We ran r2SCAN on the (100) facet of AlGaIn2Te4 (#121) (thickness t = 16.6 Å) (remark: doubtful: the cells may differ in a second way, such as a distortion that only some of them made, so their differences needn't come from the stated change) and found that its E_surf is 0.2 J/m2. When Al4As2InSb3 (#160) is calculated with r²SCAN+rVV10, the formation energy from the elements is -0.3 eV per atom. When the (100) facet of Cd5S2Se3 (#5) (thickness t = 4.7 Å) is calculated with r²SCAN+rVV10, the EA is 4.5 eV. When neutral interstitial S in Hf3S7TeZr (#6) (24 atoms per supercell) is calculated with LDA, the density of states N(E) averaged over approximately EF ± 0.4 eV is 0.148 states/eV per atom. When a neutral La vacancy (next to 1 Ni and 6 Pt) in La4NiPt3 (#25) (32-atom cell, μi = μi(pure element)) is calculated with PBEsol (remark: doubtful), the ΔEf is 3.1 eV. When a neutral Ag-on-Pd antisite in SrPdAg4 (P-6m2) (36-atom cell) is calculated with HSE06, the density of states N(E) averaged over approximately EF ± 0.4 eV is 0.276 states/eV per atom. We ran LDA on a neutral Te-on-Ti antisite defect in SnTe8Ti4 (#119) (26 atoms per supercell) and found that its density of states N(E) averaged over approximately EF ± 0.4 eV is 0.676 states/eV per atom, its degree of spin polarisation around EF is 15.73 %, its net magnetic moment of the simulation cell (spin only) is 2.007 μB and its largest local magnetic moment (spin contribution) is 0.904 μB. We ran r2SCAN on BiNb4Sb3Si4 (#107) and found that its formation energy from the elements is -0.4 eV per atom. When AsLi2NaO4 (#31) is calculated with r2SCAN, the cell parameter a is 6.994 Å, the b-axis length is 5.179 Å and the c lattice constant is 5.026 Å. When BrCd2Cl3F2K2 (#6) is calculated with PBEsol, the formation energy from the elements is -1.8 eV per atom. We ran HSE06 on Cu on the Ga site (4-fold site) in Al4Ca2Ga3Zn (#115) (1 out of 12) (remark: doubtful) and found that its density of states N(E) averaged over approximately EF ± 0.4 eV is 0.186 states/eV per atom. When a neutral He interstitial in C3Cr2Ta2 (#2) (35 atoms per supercell) is calculated with r2SCAN, the maximum displacement of a host atom from its unrelaxed position is 0.209 Å. We ran rVV10 on a 2D sheet of Ge2S3Se5Sn2 (#6) (1 monolayer) (remark: doubtful: the gap is so narrow that the bands may be inverted) and found that its me* is 0.38 m0. We ran r2SCAN on a neutral Te vacancy in Pd5Te (#65) (36 atoms per supercell) and found that its mean radial displacement of the defect's first coordination shell (positive outward) is -0.072 Å and its maximum displacement of a host atom from its unrelaxed position is 0.238 Å. When a (10-10) surface slab of N3ScZr2 (~11 Å thick ({211} of the parent cubic lattice), outermost N replaced by O) is calculated with r2SCAN, the theoretical band gap Eg is 0.0 eV. When Al2InSb3 (#9) is calculated with r2SCAN, the volume is 31 A^3/atom.